DFT results

Ac4GaN5 (Cmc21)
functional: r²SCAN+rVV10
E_form: -1.21 eV/atom

hexagonal ILu4Ni3Si3 (P63/mmc)
functional: DFT-r2SCAN
E_form: -0.89 eV/atom

cubic Ge19Si12Sn (I-43m)
functional: DFT-r2SCAN
E_form: 0.02 eV/atom

orthorhombic CoSiW (Ama2)
functional: DFT-r2SCAN
E_form: -0.34 eV/atom

hexagonal Ni6RuZn (P-6m2)
functional: DFT-r2SCAN
E_form: 0.00 eV/atom

tetragonal Lu3Pd4Y4 (I4/mmm)
functional: DFT-r2SCAN
E_form: -0.63 eV/atom

orthorhombic CCuKO3 (Ibca)
functional: DFT-r2SCAN
E_form: -1.46 eV/atom

monoclinic F48Fe7PtZr8 (C2/m)
functional: r²SCAN+U
E_form: -3.38 eV/atom

monoclinic Ag2RbSe2 (Cm)
functional: DFT-r2SCAN
E_form: -0.50 eV/atom

monoclinic BiCs2S4Y (P2/c)
functional: r²SCAN+rVV10
E_form: -1.56 eV/atom

monoclinic Cd2Cu2GeS10Zn5 (C2)
functional: r²SCAN+rVV10
E_form: -0.76 eV/atom

rhombohedral C3TaW3 (R3m), spin polarization neglected
functional: DFT-r2SCAN
E_form: -0.08 eV/atom

cotunnite F2Sr
functional: DFT-r2SCAN
E_form: -4.21 eV/atom
measured: F2Sr (Fm-3m): formation enthalpy = -1215 kJ/mol (298 K)

orthorhombic C3UZr2 (Immm)
functional: DFT-r2SCAN
E_form: -0.76 eV/atom

alpha-CuO6V2
functional: r²SCAN+U+rVV10
E_form: -1.98 eV/atom

tetragonal AsSc2Si (I41/amd)
functional: DFT-r2SCAN
E_form: -1.19 eV/atom

tetragonal AgMn2Ru (P4/nmm)
functional: DFT-r2SCAN
E_form: -0.08 eV/atom

hexagonal Ge (P6122)
functional: r²SCAN+rVV10
E_form: 0.06 eV/atom

orthorhombic C4I2Y3 (Cmc21)
functional: rev-vdW-DF2
E_form: -0.71 eV/atom

monoclinic F4H10Ni12O16Zn (C2/m)
functional: r²SCAN+U
E_form: -1.36 eV/atom

tetragonal BeKSb (P4/nmm)
functional: r²SCAN+rVV10
E_form: -0.28 eV/atom

monoclinic Ca5O4Te (P21/m)
functional: DFT-r2SCAN
E_form: -2.79 eV/atom

monoclinic Hf5N5Zr (C2/m)
functional: DFT-r2SCAN
E_form: -1.75 eV/atom

Ca6RhCu3Zn2As6 (P-62m)
functional: DFT-HSE06
E_form: -0.91 eV/atom

RhBi3 (Im-3)
functional: r²SCAN+rVV10
E_form: -0.17 eV/atom

tetragonal CaCsSb (P4/nmm)
functional: r²SCAN+rVV10
E_form: -1.03 eV/atom

monoclinic BaP6Pt4 (C2/c)
functional: DFT-r2SCAN
E_form: -0.91 eV/atom

tetragonal Pd5TeTi (P4/mmm)
functional: DFT-r2SCAN
E_form: -0.46 eV/atom

Ba16HgPt7O24 (Amm2)
functional: DFT-HSE06
E_form: -2.02 eV/atom

Co5Ga4Sb2 (C2/m)
functional: DFT-r2SCAN
E_form: -0.08 eV/atom

monoclinic La2MnNiO6 (P21/c)
functional: r²SCAN+U
E_form: -2.84 eV/atom

hexagonal Al2AuZr6 (P-62m)
functional: r²SCAN+rVV10
E_form: -0.39 eV/atom